formula, symmetry, method, remark, "E_onset (direct absorption, α = 1/μm) [eV]", theoretical absorption onset energy minus bandgap [eV], "E_onset (direct absorption, α = 10/μm) [eV]", direct-transition absorption coefficient α(589 nm) [per μm], ideal PCE at 0.5 μm absorber thickness (direct transitions only) [%]
monoclinic C14H12N2O6, P21/c, r2SCAN+rVV10 shifted to the HSE06 gap, -, 3.54, 0.04, 3.55, 0.00, 1.1
trigonal Ag2Zr(PO4)2, P-3, r2SCAN shifted to the HSE06 gap, -, 5.25, 0.48, 5.60, 0.00, 0.0
triclinic SiOCl2, P-1, r2SCAN+rVV10 shifted to the HSE06 gap, -, 7.60, 0.46, 8.35, 0.00, 0.0
monoclinic C8H14O6, P21, r2SCAN+rVV10 shifted to the HSE06 gap, -, 5.98, 0.15, 6.91, 0.00, 0.0
monoclinic CsAgHBr3, C2/m, r2SCAN+rVV10 shifted to the HSE06 gap, -, 3.75, 0.16, 4.44, 0.00, 0.4
monoclinic thallium strontium fluoride (TlSrF5), C2/c, r2SCAN shifted to the HSE06 gap, -, 5.71, 0.56, 6.35, 0.00, 0.0
FeSbO4, I-4m2, r2SCAN+U shifted to the HSE06 gap, -, 4.27, 0.23, 4.32, 0.00, 0.0
tetragonal Tl2TiCl5F, I4mm, r2SCAN+rVV10 shifted to the HSE06 gap, -, 3.33, 0.56, 3.50, 0.00, 1.9
trigonal Y6NiSi2S14, P3, r2SCAN shifted to the HSE06 gap, -, 3.06, 0.15, 3.78, 0.00, 3.6
orthorhombic calcium titanium oxide (CaTi5O11), Pnma, r2SCAN shifted to the HSE06 gap, -, 4.59, 0.42, 4.81, 0.00, 0.0
rhombohedral PrHI2, R3m, r2SCAN+rVV10 shifted to the HSE06 gap, 4f levels left out, 3.92, 0.26, 4.01, 0.00, 0.1
monoclinic C8H20Cl4N2Pb, P21/c, r2SCAN shifted to the HSE06 gap + spin-orbit coupling, -, 3.05, 0.00, 4.09, 0.00, 3.8
triclinic Rb2LiPS4, P-1, r2SCAN+rVV10 shifted to the HSE06 gap, -, 4.17, 0.10, 4.80, 0.00, 0.0
triclinic C26H18Br2Cl2CuN4O6S2, P-1, r2SCAN+rVV10 shifted to the HSE06 gap, -, 3.22, 0.30, 3.74, 0.00, 2.0
Li3IO4, Pmn21, r2SCAN shifted to the HSE06 gap, -, 4.87, 0.19, 4.89, 0.00, 0.0
Bi2BrF5, Immm, r2SCAN shifted to the HSE06 gap + spin-orbit coupling, -, 3.67, 0.02, 3.86, 0.00, 0.6
rhombohedral NaTlB2Br8, R-3, r2SCAN shifted to the HSE06 gap + spin-orbit coupling, -, 4.90, 0.04, 4.98, 0.00, 0.0
orthorhombic C6H16Cl2N12O, Cmc21, r2SCAN+rVV10 shifted to the HSE06 gap, -, 5.75, 0.11, 5.85, 0.00, 0.0
rhombohedral barium praseodymium indium sulfide (Ba3PrInS6), R-3c, r2SCAN+rVV10 shifted to the HSE06 gap, 4f levels left out, 3.47, 0.14, 3.68, 0.00, 1.4
triclinic C10H9ClN2O, P-1, r2SCAN+rVV10 shifted to the HSE06 gap, -, 4.16, 0.16, 4.22, 0.00, 0.0
orthorhombic C4H4IN3, Cmce, r2SCAN+rVV10 shifted to the HSE06 gap, -, 3.58, 0.01, 3.96, 0.00, 1.0
tetragonal strontium iron niobate, I4/m, r2SCAN+U shifted to the HSE06 gap, -, 3.64, 0.09, 4.16, 0.00, 0.8
Cs2RbBr3, P-3m1, r2SCAN+rVV10 shifted to the HSE06 gap, -, 5.56, 0.02, 6.21, 0.00, 0.0
orthorhombic rubidium strontium chromium fluoride (RbSrCrF6), Imma, r2SCAN+U shifted to the HSE06 gap, -, 5.32, 0.50, 8.54, 0.00, 0.0